Formula & System & Functional & Remark & Vertical electron affinity [eV] & Vertical detachment energy of the anion [eV] \\
\hline
gaseous TaI2 & name: tantalum diiodide & r²SCAN-D4//ωB97X-D3(BJ) & not checked against measurements; a ground state's spin is unsure; probably a little low, as the bonds to iodine come out too short & 1.45 & 1.55 \\